Calculated properties

formula, system, theory, remark, result
As3≡Ga• dangling bond near the HfO2/GaAs(110) interface, "1.0 Å into the GaAs from interface 1, the upper (110) face of GaAs against HfO2, total charge 0, reaction: Ga• + H2 → Ga-H + H", HISS + transition-state theory with a kT/h prefactor, "one path at one site in one model; the H2 is bound to the site; the released atom ends up bonded, not free; an end point may not be fully relaxed; not checked against measurements", log10 of the zero-point-corrected forward rate per second (at 125 °C) 4.3; log10 of the zero-point-corrected forward rate per second (at 400 °C) 8.1
amorphous ternary oxide containing indium and zinc in a mole ratio of 1 to 3, "Zn atom (bonded to 4 O; 2.81 Å from the defect) at an O vacancy holding one H (charge -1; as H on metal; the missing O was bonded to 1 In and 3 Zn; nearest metals Zn at 1.5 Å, Zn at 1.8 Å, In at 2.0 Å, Zn at 2.5 Å and Zn at 3.1 Å)", r2SCAN meta-GGA, "not checked against measurements; a learned potential made the glass; it may ionize in a larger cell; metals trap two of the electrons, and in HSE06 such forms are almost never as stable as charge +1; without the cell's charged background, about 0.2 eV higher per unit of positive charge; with the core hole its sign may differ", initial-state Zn 1s binding-energy shift (relative to its element's mean in the defect-free film) 0.01 eV; initial-state Zn 1s binding-energy shift (relative to the same atom without the defect) 0.00 eV
low-density non-crystalline InGaZnO4 (mass density 4.75 g/cm³), "O atom (bonded to 2 In and 1 Ga; 2.73 Å from the defect) at interstitial H (charge +1; as a hydroxyl; nearest metals Ga at 2.4 Å, Zn at 2.6 Å, Ga at 3.2 Å, In at 3.2 Å and Ga at 3.4 Å)", HSE06 on r2SCAN geometries, such values missed their lab check; a learned potential made the glass; includes a lasting rearrangement of the glass, quadrupole coupling C_Q of ¹⁷O 5.51 MHz
amorphous indium zinc oxide (1:5 In:Zn) with one O replaced by F, "4-fold O site, pre-defect distances 1.98/2.01 Å to Zn and 2.16/2.23 Å to In", HSE06 (relaxed in HSE06), a learned potential made the glass; not checked against measurements; one site in one model; in a larger cell the conduction band may take its electrons, transition level below conduction band (+1/-1) -0.88 eV
amorphous MoO3 with 4.1 OH per nm² (a model of molybdenum's native oxide), "reaction Ru(tmm)(CO)3 → Ru(tmm)(CO)2* + CO (Ru(tmm)(CO)3 = tricarbonyl(trimethylenemethane)ruthenium) at a full inhibitor layer of (dimethylamino)trimethylsilane (bound by SiMe3(NMe2) + H* → SiC3H9* + C2H7N; 2.7 per nm²), less one molecule per cell,, 1.46 nm² cell", rev-vdW-DF2//r2SCAN+rVV10, "not checked against measurements; from a constrained structure, not a true saddle; one patch of a glass that a learned potential made", "transition-state energy (relative to the separated reactants) 1.15 eV; shift of the transition-state energy by the inhibitor (inhibited less uninhibited surface, each at its best site) -0.06 eV"
the gas-phase dissociation RhF2 → RhF + F, -, PBE0-D3(BJ)//ωB97X-D3(BJ), not checked against measurements, bond dissociation energy at 0 K 4.40 eV
gas-phase dissociative ionization e⁻ + Sb(vinyl) → Sb⁺ + C2H3 + 2 e⁻, -, B2GP-PLYP-D3(BJ)//ωB97X-D3(BJ), not checked against measurements; an atom's spin-orbit lowering may be too small, thermochemical threshold energy at 0 K 11.08 eV
bare Mo(110), "one impact of a neutral 15 eV Ar atom, incident along the normal, on a line that passes 0.87 Å from Mo at the top and 0.84 Å from Mo 2.1 Å below the top, slab at 0 K", r2SCAN molecular dynamics, "not checked against measurements; one trajectory, not a mean", kinetic energy of the reflected Ar 6.43 eV; share of its energy that the reflected Ar keeps 42.9 %; exit angle of the reflected Ar (from the normal) 38 degrees; scattering angle of the reflected Ar (from its incident direction) 142 degrees
CH3CH2CH2* → CH3CH2CH* + H* on N/Ti-terminated TiN(100), -, RPBE//rev-vdW-DF2, not checked against measurements, reaction energy (each species adsorbed separately) 1.64 eV
sigma-5 (310)[001] symmetric tilt grain boundary in fcc Rh with B impurity, 1 solute atom per 0.91 nm², DFT (PBEsol), only its sign in r2SCAN was checked against measurements, Rice-Wang change in the work of separation per solute atom (negative if embrittling) (solute left where the cleavage finds it) 0.17 eV
CH3CCC(CH3)O* → CH3CCCCH3* + O* on Al/Rh-terminated RhAl(110), -, optB88-vdW//rev-vdW-DF2, the same calculation in rev-vdW-DF2 missed its lab check, activation barrier from the adsorbed reactant 0.99 eV; energy of the transition state relative to the gas-phase reactant -1.77 eV
α-quartz silicon dioxide, "defect pair of a H interstitial and a native O interstitial, charge 0, spin 1/2, about C1 symmetry, nucleus: O with 2 Si at 1.64 to 1.68 Å, 2.08 Å from the atom with the most spin", HSE06 hybrid DFT, -, net p spin on the atom (in its PAW sphere) 0.218 electrons